ordered In0.375Al0.625P0.125As0.875 (Pm) / r2SCAN / cell length a: 7.114 angstrom / cell parameter along the b axis: 4.109 angstrom / cell parameter along the c axis: 13.61 angstrom
A15 Nb3Si (Pm-3n), tantalum substitutional on niobium, 1 out of 24 / SevenNet-0 (machine-learned potential) / ΔE_sub: 0.00 eV
Nb5Mo4Fe (P4/mmm), (101) surface, 9.3 Å film / r2SCAN (remark: doubtful) / density of states within about 0.2 eV of the Fermi energy: 0.835 states/eV per atom / largest local spin magnetic moment μ_spin: 2.015 Bohr magnetons
RbTmO2(11-20) (R-3m), t_film = 3.4 Å / r2SCAN / largest local spin magnetic moment μ_spin: 1.854 Bohr magnetons
AgCu (P4/mmm), (110) surface, 8.2 Å film / EAM (force field) / surface formation energy: 1.21 J/m^2
Zr3CoSi2 (Pnma) / r2SCAN / cell length a: 10.57 angstrom / cell parameter along the b axis: 3.854 angstrom / cell parameter along the c axis: 10.44 angstrom / density ρ: 6.071 g/cm3 / nearest-neighbor distance averaged over all atoms: 2.488 angstrom / minimum interatomic distance: 2.312 angstrom
CaCu4Zn2 (I4/mmm) / r2SCAN / density of states within about 0.2 eV of the Fermi energy: 0.335 states/eV per atom
V4NiGa(100) (Cmmm), t_film = 3.9 Å / HISS / density of states within about 0.2 eV of the Fermi energy: 0.881 states/eV per atom
Mg3YPd4 (P4/mmm), zirconium substitutional on yttrium, 1 out of 4 / MS-B86bl / density of states within about 0.4 eV of the Fermi energy: 0.407 states/eV per atom
ordered CaIrGa0.5Al0.5 (C2/c), gold substitutional on iridium, 1 out of 8 / HSE06 (remark: doubtful) / ΔE_sub: -0.07 eV
Ca2Al3Si4 (P21), magnesium substitutional on calcium (site 1 of 2), 1 out of 8 / r2SCAN / ΔE_sub: 1.50 eV
MgCu2SnSe4 (P-42m), iodine substitutional on selenium, dopant: I, 12.5% / r2SCAN / cell length a: 5.874 angstrom / cell parameter along the c axis: 5.807 angstrom / mean dopant-site bond length (CN = 4): 2.911 angstrom / change in average atomic volume: 4.341 %
MnCo2Ge (P4/mmm), neutral Ge-on-Co antisite, 32-atom cell, from the pure elements / PBEsol / ΔEf: 1.52 eV
YZr2N3 (P-3m1), scandium substitutional on zirconium, 1 out of 8 / PBEsol / density of states within about 0.4 eV of the Fermi energy: 0.261 states/eV per atom
MgY2Al (P4/mmm), zinc substitutional on aluminum, 1 out of 8 / r2SCAN+SOC (remark: doubtful: it includes the strain energy of another functional's geometry) / ΔE_sub: 0.38 eV
PdNb2S2Se4 (C2/m) / PET-OMat-S (machine-learned potential) (remark: doubtful: it includes the strain energy of another functional's geometry) / formation energy from the elements: -0.73 eV per atom